Computed values

crystal, space group, system, theory, result
KMnCl3, Pm-3m, -1% biaxial strain in the (111) plane, PBEsol, magnetic moment per atom 0.00 Bohr magnetons per atom
lithium lutetium sulfide LiLuS2, "R-3m, no. 166", -, r2SCAN, E_f -2.12 eV atom⁻¹
intermetallic TaMnPd6, "P-6m2, no. 187", -, PET-OMat-S (machine-learned potential), VRH shear modulus G 71.25 GPa; Hill-averaged Young's modulus 182.3 GPa; elastic stiffness c11 240.6 GPa; elastic stiffness c12 79.29 GPa; elastic stiffness c13 79.04 GPa; elastic stiffness c33 286.4 GPa
Ti2NiZn5, I4/mmm, -0.5% biaxial strain in the (110) plane, r2SCAN+rVV10, density of states N(E) averaged over approximately E_F ± 0.2 eV 0.655 states/eV per atom; E_strained − E_unstrained 0.254 meV atom⁻¹; ⟨σ_∥⟩ (tension positive) -0.586 GPa